Simulation summary

Formula, System, Method, Remark, BE(Al 2p3/2) relative to E_vac of the surface prior to adsorption (single-line experimental calibration) [eV]
amorphous Al₂O₃ bearing 7.2 OH groups per square nanometer, "surface Al atom (bonded to 5 O, and to O of the adsorbate; 2.0 Å below the adsorbate-free surface's top heavy atom) beside intact adsorbed MeCHO, 0.90 nm⁻² coverage", PBEsol ΔSCF on r²SCAN+rVV10 geometries, "one small patch, and a learned potential made the glass; the surface is metastable, as it has a lower form; its calibration, in a metal, may not carry over; at best metastable, as a reacted form is lower", 79.57